[BLYP] FeIrNi (space group Imm2) (remark: not the ground state; doubtful): theoretical band gap = 0.00 eV
[r²SCAN] α-cristobalite silica (remark: doubtful: it includes the strain energy of another functional's geometry): enthalpy of formation = -3.05 eV/atom; vs experiment: formation enthalpy -909 kJ/mol, or -3.14 eV/atom (α-cristobalite, 298 K)
[PET-OMat-S (machine-learned potential)] RuPdGe2 (space group Pmn21): V/N = 15.7 Å³ per atom
[GGA-PBE] Li2Ba2PAs (space group Pmm2): m_e* = 0.15 m₀
[revPBE] MgSnAs2 (space group P3m1): compression modulus = 40 GPa
[GGA-PBEsol] NaTiO3 (space group P4mm): minimum optical phonon frequency ω_min at the Γ point (imaginary modes negative) = 95.37 cm-1
[PET-OMAD-S (machine-learned potential)] PbGeCSi (space group P3m1) (remark: without LO-TO splitting): highest-frequency Γ mode without LO–TO splitting = 733 cm-1
[HSE06@PBE] TaNbO5 (space group Pmn21), +3% biaxial strain in (001), no Poisson relaxation: theoretical band gap = 4.09 eV
[GGA-PBEsol] magnesium niobate (MgNb2O6) (space group P42/mnm), -0.5% isotropic strain within the (001) plane: hole effective mass (harmonic mean over directions) = 1.866 m₀, strain-induced change in total energy = 0.677 meV per atom, average in-plane normal stress (+ tensile, − compressive) = -1.563 GPa
[SevenNet-l3i5 (machine-learned potential)] CuInO3 (space group R3m), -1.6% axial strain in the [0001] direction: strain-induced change in total energy = 1.540 meV per atom, stress along the uniaxial loading direction (positive for tension) = -2.626 GPa
[MACE-MPA-0 (machine-learned potential)] Cu2Sc3GaO8 (space group R-3m), -1.5% isotropic strain within the (11-20) plane: V/N = 11.6 Å³ per atom
[vdW-DF-C09] L11 NiCu (remark: doubtful: it includes the strain energy of another functional's geometry): enthalpy of formation = 0.01 eV/atom